Simulation summary

At the HISS level, a (V_O + 2H) defect near the interface of Al2SiO5 with the GaN(0001) substrate (Al2SiO5/GaN interface #1 (Ga-polar, (0001)), 0.8 Å on the amorphous Al2SiO5 side) (remark: one site in one model; a metastable level in HSE06; the passivant doesn't stay bonded at the defect; its depth differs with its charge; the same calculation in HSE06 missed its lab check) shows a +4/+3 CTL relative to the GaN VBM of 2.66 eV and a +3/+2 CTL relative to the GaN VBM of 0.73 eV.

At the r²SCAN level, a Ga vacancy near the interface of pseudomorphic Al0.25Ga0.75N on GaN(0001) (4.2 Å into the GaN from interface 2, the N face, (000-1), of GaN against Al0.25Ga0.75N, at a site bonded to 4 N) (remark: one site in one model; the same calculation in HSE06 missed its lab check) shows a 0/-1 CTL relative to the GaN VBM of 0.95 eV, a -1/-2 CTL relative to the GaN VBM of 1.34 eV and a -2/-3 CTL relative to the GaN VBM of 1.76 eV.

At the TASK level, a (V_N + 2H) defect near the interface of Al2O3 with the GaN(0001) substrate (4.1 Å into the GaN from its (0001) gallium-face interface with Al2O3 (interface 1)) (remark: one site in one model; a metastable level in HSE06; the same calculation in HSE06 missed its lab check) shows a +3/+2 CTL relative to the GaN VBM of 1.40 eV, a +1/0 CTL relative to the GaN VBM of 3.00 eV and a 0/-1 CTL relative to the GaN VBM of 2.55 eV.

At the r²SCAN level, V_Ga near the interface of SiO2 on the polar faces of GaN (depth 0.6 Å in GaN, interface 1 = Ga-polar (0001) GaN meeting SiO2, 3 N + 1 O nearest neighbours) (remark: one site in one model; a metastable level in HSE06; a nearby site is lower; a lower state of another sort isn't counted; includes a wider rearrangement of the stack; the carrier is trapped on other atoms nearby; the same calculation in HSE06 missed its lab check) shows a 0/-1 CTL relative to the GaN VBM of 1.02 eV.

At the HSE06 level, interstitial H near the interface of pseudomorphic Al0.5Ga0.5N on GaN(0001) (6.3 Å into the Al0.5Ga0.5N from interface 1, the Ga face, (0001), of GaN against Al0.5Ga0.5N, bonded to 1 Ga + 1 N at charge +1, bonded to 2 Al + 1 Ga at charge -1) (remark: one site in one model; a metastable level; the H stays a proton, with its electrons on the stack's own atoms; its depth differs with its charge; this method missed its lab check) shows a 0/-1 CTL relative to the GaN VBM of 1.92 eV, an E_C − E_t (0/-1, GaN) of 1.29 eV, a 0/-1 CTL relative to the Al0.5Ga0.5N VBM of 2.15 eV and an E_C − E_t (0/-1, Al0.5Ga0.5N) of 2.00 eV.

According to HISS, Zn on Ga's site near the interface of Si3N4 on the polar faces of GaN (3.5 Å into the GaN from interface 1, the Ga face, (0001), of GaN against Si3N4) (remark: one site in one model; the same calculation in HSE06 missed its lab check) has a 0/-1 CTL relative to the GaN VBM of 0.98 eV.

According to HISS, oxygen vacancy near the interface of (0001)-oriented GaN with HfO2 (interface 2 between GaN (N face, (000-1)) and amorphous HfO2, 3.5 Å into the HfO2, 4 Hf nearest neighbours) (remark: one site in one model; a metastable level in HSE06; the same calculation in HSE06 missed its lab check) has a +1/0 CTL relative to the GaN VBM of 3.78 eV.